First-principles data

- Sn6SiO8 (space group P63mc), (10-10) surface, ending in Sn over O, from the bulk band edges: HSE06 hybrid DFT E<sub>vac</sub> − E<sub>VBM</sub> 5.68 eV
- aluminium nitride (AlN) (space group No. 225), (1 1 0)-oriented surface, terminated by AlN over AlN, from the bulk band edges: r2SCAN meta-GGA E<sub>vac</sub> − E<sub>VBM</sub> 5.51 eV [experiment: AlN (P63mc): ionisation energy = 9.5 eV (air-exposed epitaxial film, unchanged after sputter and anneal, synchrotron ARUPS)]
- (0001)-oriented Cu<sub>3</sub>Ta<sub>7</sub>O<sub>19</sub> surface (space group No. 176), terminated by half a layer of O over O, from the bulk band edges: HSE06 hybrid DFT E<sub>vac</sub> − E<sub>VBM</sub> 8.65 eV
- (0 0 1)-oriented Nb<sub>2</sub>P<sub>4</sub>O<sub>15</sub> surface (space group No. 4), terminated by O over O, O, O and Nb, from the bulk band edges: HSE06 hybrid DFT E<sub>vac</sub> − E<sub>VBM</sub> 9.69 eV